Simulation summary

the reaction Ru(EtCp)(dmpd)(g) + 4 CH3CH(CH3)OH(g) → Ru(s) + 4 CH3C(CH3)O(g) + 7 C2H4(g), dmpd: 2,4-dimethylpentadienyl
functional: RPBE//rev-vdW-DF2
remark: this method missed its lab check, putting depositions too far uphill
electronic energy of reaction: 3.20 eV
reaction free energy ΔG(T = 200 °C, p_i = 1 bar for each gas): -2.65 eV
reaction free energy ΔG(T = 300 °C, p_i = 1 bar for each gas): -3.72 eV
reaction free energy ΔG(T = 400 °C, p_i = 1 bar for each gas): -4.78 eV

the reaction Mo((CH3)3CN)2(N(CH3)2)2(g) + NH3(g) → Mo(s) + 5 HCN(g) + 7 CH4(g)
functional: rev-vdW-DF2
remark: this method missed its lab check, putting depositions too far uphill
electronic energy of reaction: 5.53 eV
reaction free energy ΔG(T = 200 °C, p_i = 1 bar for each gas): -2.44 eV
reaction free energy ΔG(T = 300 °C, p_i = 1 bar for each gas): -3.90 eV
reaction free energy ΔG(T = 400 °C, p_i = 1 bar for each gas): -5.36 eV